| formula | space group | functional | result |
|---|---|---|---|
| RhIrCl$_{6}$ | No. 5 | r2SCAN+rVV10 shifted to the HSE06 gap | energy at which direct absorption first reaches 1 per micrometre 2.87 eV; calculated absorption onset energy minus bandgap 0.12 eV; energy at which direct absorption first reaches 10 per micrometre 3.02 eV; direct contribution to the absorption coefficient at 589 nm 0.00 per μm; ideal solar cell efficiency for a 0.5 μm thick absorber with direct absorption only 5.9 % |
| Ni$_{3}$VS$_{4}$ | No. 215 | DFT-r2SCAN | real part of the relative permittivity at 633 nm 11; imaginary dielectric function ε$_{2}$(633 nm) 7.6 |
| Y$_{2}$Rh$_{2}$In | No. 15 | DFT-r2SCAN | lightness (L*) 76; CIELAB red-green coordinate a* 1; CIELAB b* -1; metric chroma C*$_{ab}$ 1 |
| Ba$_{3}$Zr$_{2}$MoO$_{9}$ | No. 12 | r2SCAN+U | highest spin moment in any atom-centred sphere 1.08 Bohr magnetons |
| RbSiH5 | Ima2 | r2SCAN shifted to the HSE06 gap | index of refraction along a at a wavelength of 589 nm 1.75; refractive index along the b axis at 589 nm 1.80; index of refraction for c-polarized light (589 nm) 1.87 |
| MoPd2Ag | P4/mmm | DFT-r2SCAN | number of electrons in occupied 4d states per Mo atom 5.1; band center ε_4d − E$_{F}$ of occupied Mo states -2.66 eV; number of electrons in occupied 4d states per Pd atom 9.2; band center ε_4d − E$_{F}$ of occupied Pd states -3.24 eV; number of electrons in occupied 4d states per Ag atom 9.8; band center ε_4d − E$_{F}$ of occupied Ag states -4.52 eV |
| LaNi$_{8}$Si$_{3}$ | No. 15 | DFT-r2SCAN | mean Bader atomic volume of lanthanum 18.5 Å^3; mean Bader atomic volume of nickel 11.8 Å^3; mean Bader atomic volume of silicon 12.1 Å^3 |
| Ti$_{4}$CN$_{2}$ | No. 63 | DFT-r2SCAN | lightness (L*) 78; CIELAB red-green coordinate a* 0.00; CIELAB b* 7; metric chroma C*$_{ab}$ 7 |
| CuCoS$_{4}$ | No. 14 | DFT-r2SCAN | number of electrons in occupied 3d states per Cu atom 9.6; band center ε_3d − E$_{F}$ of occupied Cu states -2.69 eV; number of electrons in occupied 3d states per Co atom 7.7; band center ε_3d − E$_{F}$ of occupied Co states -2.21 eV; number of electrons in occupied 3p states per S atom 4.4; band center ε_3p − E$_{F}$ of occupied S states -4.91 eV |
| Y2Pd3Ga9 | C2/c | DFT-r2SCAN | shortest Pd–Ga bond length 2.57 Å; shortest Y–Ga bond length 3.02 Å |
| ScPd$_{8}$ | No. 139 | DFT-r2SCAN | formation energy per atom -0.4 eV atom⁻¹ |
| C28H30N4O2S2 | P-1 | r2SCAN+rVV10 | mean Bader atomic volume of carbon 9.6 Å^3; mean Bader atomic volume of hydrogen 6.2 Å^3; mean Bader atomic volume of oxygen 16.6 Å^3; mean Bader atomic volume of nitrogen 12.0 Å^3; mean Bader atomic volume of sulfur 32.4 Å^3 |